Compound	Space group	System	Method	Remark	Result
KLaRu$_2$O$_6$	P4/mmm	-	SevenNet-l3i5 (machine-learned potential)	without LO-TO splitting	top zone-centre optical mode 583 1/cm
Bi2Te2Se	R-3m	-4.5% biaxial strain in the (0001) plane	PBE+D3(BJ)	-	atomic volume 30.4 Å3/atom
cubic calcium titanate	-	-	PBE	doubtful	hole effective mass (harmonic mean over directions) 1.173 mₑ
Ge7S3Se4	R3m	R3m order with 29% unlike pairs	PBEsol	-	unit-cell edge length a 3.852 Å; c lattice constant 67.98 Å; calculated density 5.249 g/cm³; mean distance to the closest neighbouring atom 2.614 Å